Computed values

harmonic transition-state theory on rev-vdW-DF2 gives H2O* → OH* + H* on Rh(211) already carrying 7.5 × 10¹⁴ O adatoms/cm² (1.07 nm² cell) (remark: this method missed its lab check on clean surfaces' barriers) a base-10 logarithm of the forward reaction rate constant in s⁻¹ at 200 °C of 1.5, a base-10 logarithm of the forward reaction rate constant in s⁻¹ at 300 °C of 3.3, a base-10 logarithm of the forward reaction rate constant in s⁻¹ at 400 °C of 4.7, a log10 of the reverse reaction rate per site in s⁻¹ at unit coverages and 300 °C of 4.7 and a common logarithm of the reaction probability per surface collision from the gas phase at 300 °C, layer blocking not included of -7.6.
harmonic transition-state theory on rev-vdW-DF2 gives the reaction Ru(C2H5)Cp(CO)2* + H* → Ru(C2H5)(CO)2* + CpH* on Ru(10-15) precovered with 11.8 H per nm² (1.69 nm² cell) (remark: this method missed its lab check on clean surfaces' barriers; only an estimate, as no saddle converged; may be too fast, as any rise to the separated fragments isn't counted) a log10 k_fwd (s⁻¹ per site, unit coverages) at 200 °C of -12.9, a log10 k_fwd (s⁻¹ per site, unit coverages) at 300 °C of -8.1 and a log10 k_fwd (s⁻¹ per site, unit coverages) at 400 °C of -4.7.
harmonic transition-state theory on r²SCAN+rVV10//rev-vdW-DF2 gives the step c-[CH(O)CHCH2CH2CHCH](ad) → chd(ad) + O(ad) on the (100) facet of Ir (chd: 1,3-cyclohexadiene) (remark: the same calculation in rev-vdW-DF2 missed its lab check on barriers) a base-10 logarithm of the forward reaction rate constant in s⁻¹ at 200 °C of 3.1, a base-10 logarithm of the forward reaction rate constant in s⁻¹ at 300 °C of 4.9, a base-10 logarithm of the forward reaction rate constant in s⁻¹ at 400 °C of 6.1 and a log10 of the reverse reaction rate per site in s⁻¹ at unit coverages and 300 °C of 0.1.